At the r²SCAN+rVV10 level, Ba2RuIrSi2 (space group P-4m2) shows a mean Bader basin volume (Ba) of 38.3 Å³, a mean Bader basin volume (Ru) of 19.8 Å³, a mean Bader basin volume (Ir) of 23.6 Å³ and a mean Bader basin volume (Si) of 23.4 Å³. At the DFT-r2SCAN level, LaZnAlGe₂ (space group P3m1) shows an interband ε2 (3 eV) of 18 and an interband ε2 (5 eV) of 9.6.